Si(100) 2×1 with both atoms of every dimer bearing one H, etch step (*Ge)2(*SiH)SiH + F2(g) → (*Ge)(*SiH)SiHF + *GeF (F2 breaking the Si-Ge back bond; Ge in place of two of the site's Si neighbours), 1.18 nm² cell; r²SCAN+rVV10; ΔE_ZPE for the reaction, from isolated reactants to product 0.06 eV